TiSiO4 (Pmc21); rigid-ion Morse (force field) (remark: without LO-TO splitting); top zone-centre optical mode: 1064 cm-1
In2PAs (I-42d); PET-OMat-S (machine-learned potential) (remark: without LO-TO splitting); top zone-centre optical mode: 300 cm-1
YScN2 (C2/m); PBEsol (remark: without LO-TO splitting); top zone-centre optical mode: 613 cm-1
In6Se5S (Cm); PBE+D3(BJ) (remark: without LO-TO splitting); top zone-centre optical mode: 267 cm-1